Simulation summary

ScTaP2Cl2 (R-3m); PBE; density ρ 5.215 g/cm^3; nearest-neighbor distance averaged over all atoms 2.558 Å; lattice constant a 4.752 Å; lattice constant c 17.52 Å; mean Sc-site bond distance (CN = 8) 2.765 Å
vacancy-ordered double perovskite Cs2SnCl6 (Fm-3m, cubic), -3% isotropic strain within the (110) plane; PBE; density ρ 3.296 g/cm^3; nearest-neighbor distance averaged over all atoms 2.746 Å; minimum first-shell coordination distance d_min of Cs 3.695 Å; longest Cs bond length in the first coordination shell 3.907 Å; out-of-plane strain normal to (110) 2.690 %
HfSi3O8 (Cmmm); PBE; density ρ 5.882 g/cm^3; nearest-neighbor distance averaged over all atoms 1.825 Å; lattice constant a 6.083 Å; unit cell dimension b 6.333 Å; lattice constant c 5.727 Å; mean Hf-site bond distance (CN = 6) 2.034 Å
Li2ClI (P4mm, tetragonal); PBE+D3(BJ); density ρ 3.276 g/cm^3; nearest-neighbor distance averaged over all atoms 2.486 Å; lattice constant a 4.611 Å; lattice constant c 4.201 Å; mean Li-site bond distance (CN = 8) 2.930 Å
Fe2IrNi2 (R-3m, rhombohedral); PBEsol (remark: not the ground state); density ρ 12.02 g/cm^3; nearest-neighbor distance averaged over all atoms 2.474 Å; lattice constant a 2.569 Å; lattice constant c 30.55 Å; mean Ir-site bond distance (CN = 12) 2.588 Å
AlGa5N6 (P3m1); LDA; density ρ 5.839 g/cm^3; nearest-neighbor distance averaged over all atoms 1.912 Å; lattice constant a 3.139 Å; lattice constant c 15.32 Å; mean Al-site bond distance (CN = 4) 1.894 Å
1T-NiTe2; PBE+D3(BJ); density ρ 7.980 g/cm^3; nearest-neighbor distance averaged over all atoms 2.575 Å; lattice constant a 3.836 Å; lattice constant c 5.125 Å; mean Ni-site bond distance (CN = 6) 2.575 Å; vs experimental value: density 7.575 g/cm³ (hexagonal, 300 K), a = 3.869, c = 5.308 Å (melonite, cadmium iodide type)
Ti2NbPt (Fm-3m, cubic); PBEsol; density ρ 10.27 g/cm^3; nearest-neighbor distance averaged over all atoms 2.721 Å; lattice constant a 6.283 Å; mean Nb-site bond distance (CN = 8) 2.721 Å